Li3Ba3Pb2Bi (space group P-6m2) (no spin) was studied in DFT (r2SCAN), where its modulus of rigidity (G) equals 19 GPa and its modulus of elasticity in tension equals 46 GPa.